{"formula": "Mg/Ta co-substituted rutile TiO2 (1 Mg and 2 Ta per 16 f.u., each replacing one Ti)", "case": "lowest arrangement found, stress-free, space group Cm, the ideal rutile cell's axes a ≤ b, single domain at 0 K and fixed strain", "xc": "r2SCAN+rVV10 with PBEsol's Born charges and ε∞", "remark": "this method missed its lab check; the rutile cell can't hold a distortion that may lower it; a very soft mode makes the permittivity uncertain along one axis; functionals disagree on how polar it is; the cell is polar, so this may be a frozen ferroelectric's response; undoped rutile TiO2 comes out much too soft", "lowest principal value of the static dielectric constant κ": 145, "second-largest eigenvalue of the total (electronic + ionic) dielectric tensor": 188, "largest principal component of the total (electronic + ionic) static dielectric tensor": 510}
{"formula": "anatase TiO2:Nd,F (1 Nd replacing Ti, 1 F replacing O, 8-formula-unit cell)", "case": "lowest arrangement found, stress-free, space group Cm, the ideal anatase cell's axes a ≤ b, single domain at 0 K and fixed strain", "xc": "LDA", "remark": "the same calculation in r2SCAN+rVV10 missed its lab check; a very soft mode makes the permittivity uncertain along one axis; functionals disagree over twofold along one direction; the cell is polar, so this may be a frozen ferroelectric's response", "lowest principal value of the static dielectric constant κ": 23.7, "second-largest eigenvalue of the total (electronic + ionic) dielectric tensor": 32.4, "largest principal component of the total (electronic + ionic) static dielectric tensor": 80.5}
{"formula": "rutile-type TiO2 with 1 P on the Ti sublattice and 1 N on the O sublattice per 8-formula-unit cell", "case": "lowest arrangement found, stress-free, space group P1, the ideal rutile cell's axes a ≤ b, single domain at 0 K and fixed strain", "xc": "r2SCAN+rVV10 with PBEsol's Born charges and ε∞", "remark": "this method missed its lab check; the cell is polar, so this may be a frozen ferroelectric's response; undoped rutile TiO2 comes out much too soft", "lowest principal value of the static dielectric constant κ": 50.7, "second-largest eigenvalue of the total (electronic + ionic) dielectric tensor": 66.4, "largest principal component of the total (electronic + ionic) static dielectric tensor": 86.0}
{"formula": "rutile TiO2 supercell (8 formula units) containing 1 oxygen vacancy and 2 Al substituting for Ti", "case": "lowest arrangement found, (100) film at -2% biaxial strain, space group P1, the ideal rutile cell's axes, single domain at 0 K and fixed strain", "xc": "GGA-PBEsol", "remark": "the same calculation in r2SCAN+rVV10 missed its lab check; undoped rutile TiO2 comes out much too soft", "lowest principal value of the static dielectric constant κ": 27.2, "second-largest eigenvalue of the total (electronic + ionic) dielectric tensor": 31.0, "largest principal component of the total (electronic + ionic) static dielectric tensor": 61.0}